First-principles data

## tetragonal LiMnN2 (I-42d)
r2SCAN+DMFT at 600 K with a fixed double counting, paramagnetic, with an assumed rate for phonons results
ρ_DMFT(600 K): 141 μΩ·cm

## tetragonal ReNi (P4/mmm)
r2SCAN+DMFT at 600 K with a fixed double counting, paramagnetic, with an assumed rate for phonons results
remark: with mostly assumed scattering
ρ_DMFT(600 K): 13 μΩ·cm
DMFT Seebeck coefficient at 600 K: -27.8 μV/K

## orthorhombic MnFe7 (Pmmm)
r2SCAN+DMFT at 600 K with a fixed double counting, paramagnetic, with an assumed rate for phonons results
ρ_DMFT(600 K): 76 μΩ·cm
paramagnetic DMFT Seebeck coefficient at 600 K: -1 μV/K

## orthorhombic ScFe6Al6 (Immm)
r2SCAN+DMFT at 600 K with a fixed double counting, paramagnetic, with an assumed rate for phonons results
ρ_DMFT(600 K): 132 μΩ·cm
paramagnetic DMFT Seebeck coefficient at 600 K: 0.0 μV/K

## L21 Co2MnAl
r2SCAN+DMFT at 600 K with a fixed double counting, paramagnetic, with an assumed rate for phonons results
ρ_DMFT(600 K): 178 μΩ·cm
paramagnetic DMFT Seebeck coefficient at 600 K: 7 μV/K

## cubic Fe11Si5 (Pm-3m)
r2SCAN+DMFT at 600 K with a fixed double counting, paramagnetic, with an assumed rate for phonons results
ρ_DMFT(600 K): 201 μΩ·cm
DMFT Seebeck coefficient at 600 K: -21.7 μV/K

## Mn5Co6Si (Immm)
r2SCAN+DMFT at 600 K with a fixed double counting, paramagnetic, with an assumed rate for phonons results
ρ_DMFT(600 K): 153 μΩ·cm
paramagnetic DMFT Seebeck coefficient at 600 K: 20 μV/K

## hexagonal ScMn6Sn4Ge2 (P6/mmm)
r2SCAN+DMFT at 600 K with a fixed double counting, paramagnetic, with an assumed rate for phonons results
ρ_DMFT(600 K): 232 μΩ·cm
paramagnetic DMFT Seebeck coefficient at 600 K: -5 μV/K

## cubic Fe3Ni13 (Im-3m)
r2SCAN+DMFT at 600 K with a fixed double counting, paramagnetic, with an assumed rate for phonons results
ρ_DMFT(600 K): 69 μΩ·cm

## cubic V3Fe3C (Fd-3m)
r2SCAN+DMFT at 600 K with a fixed double counting, paramagnetic, with an assumed rate for phonons results
ρ_DMFT(600 K): 94 μΩ·cm

## cubic NbV2O7 (Pa-3)
r2SCAN+DMFT at 600 K, paramagnetic, with an assumed rate for phonons results
remark: with mostly assumed scattering
ρ_DMFT(600 K): 305 μΩ·cm
DMFT Seebeck coefficient at 600 K: -15.8 μV/K

## tetragonal YMn4Al8 (I4/mmm)
r2SCAN+DMFT at 600 K with a fixed double counting, paramagnetic, with an assumed rate for phonons results
ρ_DMFT(600 K): 99 μΩ·cm

## tetragonal Cr3MnAl2 (P4mm)
r2SCAN+DMFT at 600 K with a fixed double counting, paramagnetic, with an assumed rate for phonons results
remark: with mostly assumed scattering
ρ_DMFT(600 K): 87 μΩ·cm

## GdCo2Ge2 (I4/mmm)
r2SCAN+DMFT at 600 K with a fixed double counting, paramagnetic, with an assumed rate for phonons results
remark: with mostly assumed scattering
ρ_DMFT(600 K): 45 μΩ·cm
DMFT Seebeck coefficient at 600 K: 31.4 μV/K

## orthorhombic HfCoGe (Pnma)
r2SCAN+DMFT at 600 K with a fixed double counting, paramagnetic, with an assumed rate for phonons results
remark: with mostly assumed scattering
ρ_DMFT(600 K): 123 μΩ·cm
DMFT Seebeck coefficient at 600 K: 8.4 μV/K

## triclinic LiNi9O10 (P-1)
r2SCAN+DMFT at 600 K, paramagnetic, with an assumed rate for phonons results
ρ_DMFT(600 K): 467 μΩ·cm
DMFT Seebeck coefficient at 600 K: 78.4 μV/K

## Sc6Co5 (Immm)
r2SCAN+DMFT at 600 K with a fixed double counting, paramagnetic, with an assumed rate for phonons results
remark: with mostly assumed scattering
ρ_DMFT(600 K): 56 μΩ·cm
DMFT Seebeck coefficient at 600 K: -9.4 μV/K

## monoclinic LaIrO4 (P21/c)
r2SCAN+DMFT at 600 K, paramagnetic, with an assumed rate for phonons results
ρ_DMFT(600 K): 357 μΩ·cm

## cubic TiFeNi6 (Fm-3m), double counting: fixed, bands: r2scan, kelvin: 600
r2SCAN+DMFT at 600 K with a fixed double counting, paramagnetic, with an assumed rate for phonons results
ρ_DMFT(600 K): 151 μΩ·cm

## cubic Ca4Ru6O19 (I23)
r2SCAN+DMFT at 600 K, paramagnetic, with an assumed rate for phonons results
ρ_DMFT(600 K): 241 μΩ·cm

## hexagonal FeIr (P-6m2)
r2SCAN+DMFT at 600 K with a fixed double counting, paramagnetic, with an assumed rate for phonons results
ρ_DMFT(600 K): 31 μΩ·cm

## cubic perovskite SrFeO3 (Pm-3m)
r2SCAN+DMFT at 600 K, paramagnetic, with an assumed rate for phonons results
ρ_DMFT(600 K): 322 μΩ·cm
DMFT Seebeck coefficient at 600 K: -38.5 μV/K

## triclinic Fe4Ni3 (P-1)
r2SCAN+DMFT at 600 K with a fixed double counting, paramagnetic, with an assumed rate for phonons results
ρ_DMFT(600 K): 76 μΩ·cm
DMFT Seebeck coefficient at 600 K: -0.2 μV/K

## rhombohedral PrCo12B6 (R-3m)
r2SCAN+DMFT at 600 K with a fixed double counting, paramagnetic, with an assumed rate for phonons results
remark: with mostly assumed scattering
ρ_DMFT(600 K): 72 μΩ·cm

## tetragonal GdCo2B2 (I4/mmm)
r2SCAN+DMFT at 600 K with a fixed double counting, paramagnetic, with an assumed rate for phonons results
remark: with mostly assumed scattering
ρ_DMFT(600 K): 39.9 μΩ·cm
paramagnetic DMFT Seebeck coefficient at 600 K: -10 μV/K

## hexagonal Co5Ir (P-62m)
r2SCAN+DMFT at 600 K with a fixed double counting, paramagnetic, with an assumed rate for phonons results
ρ_DMFT(600 K): 42 μΩ·cm

## rhombohedral Co7Pd6 (R-3m)
r2SCAN+DMFT at 600 K with a fixed double counting, paramagnetic, with an assumed rate for phonons results
ρ_DMFT(600 K): 80 μΩ·cm

## orthorhombic HfMoMn (Imma)
r2SCAN+DMFT at 600 K with a fixed double counting, paramagnetic, with an assumed rate for phonons results
remark: with mostly assumed scattering
ρ_DMFT(600 K): 57 μΩ·cm

## tetragonal Mn4FeGa5 (P4/mmm)
r2SCAN+DMFT at 600 K with a fixed double counting, paramagnetic, with an assumed rate for phonons results
ρ_DMFT(600 K): 171 μΩ·cm
DMFT Seebeck coefficient at 600 K: -1.8 μV/K

## rhombohedral Pr2Co15Al2 (R-3m)
r2SCAN+DMFT at 600 K with a fixed double counting, paramagnetic, with an assumed rate for phonons results
ρ_DMFT(600 K): 86 μΩ·cm

## Mn4Co3 (R-3)
r2SCAN+DMFT at 600 K with a fixed double counting, paramagnetic, with an assumed rate for phonons results
ρ_DMFT(600 K): 106.1 μΩ·cm
paramagnetic DMFT Seebeck coefficient at 600 K: 12 μV/K

## hexagonal ZrMn6Ga2Sn4 (P6/mmm)
r2SCAN+DMFT at 600 K with a fixed double counting, paramagnetic, with an assumed rate for phonons results
ρ_DMFT(600 K): 212 μΩ·cm
paramagnetic DMFT Seebeck coefficient at 600 K: 0.0 μV/K